1. monoclinic MoWS₃Se in P2/m, 2D form, 2 layers thick: HSE12s computed band gap Eg 1.8 eV
2. trigonal RaSb₂O₆ in P3̄1m, (101̄1) surface plane, slab thickness = 11.0 Å: r2SCAN+D4 surface energy 0.9 J m-2
3. perovskite potassium vanadium trifluoride in Pm3̄m, Ba substituting for K, 1 in every 8 substituted: r2SCAN+D3(BJ)-ATM (remark: not the ground state) cell spin magnetic moment 24.93 μ_B, highest spin moment of any atom 2.466 μ_B
4. tetragonal SnCuSb₂ in I4̄2d, neutral Sn-site vacancy, 32-atom host supercell, chemical potentials taken from the elemental phases: HSE06 (remark: doubtful: it includes the strain energy of another functional's geometry) E_f 2.0 eV
5. BaGa5, (10-10) film, about 8 Å thick, with Al for the outermost Ga: PBEsol (remark: doubtful) mean density of states in a window of roughly ±0.2 eV centred on EF 0.307 states/eV per atom
6. monoclinic Cu₃Ag₂Co₃ in Cm, neutral Cu-on-Co antisite (next to 2 Ag, 4 Co and 6 Cu), 24 atoms per supercell: r2SCAN average nearest-neighbor outward relaxation at the defect site 0.003 angstrom, displacement d_max of the most displaced host atom 0.039 angstrom
7. orthorhombic Sc₄Sb₃Te in Cmmm: r2SCAN unit cell dimension a 8.331 angstrom, lattice parameter b 11.78 angstrom, c lattice constant 4.164 angstrom, density 5.468 g/cm^3, avg. NN distance rNN 2.925 angstrom, mean interatomic distance between scandium and its 6 nearest neighbouring atoms 2.945 angstrom
8. rhombohedral Mg₁₅YC₁₆N₃₂ in R3̄m: LDA (remark: doubtful) highest spin moment of any atom 0.056 μ_B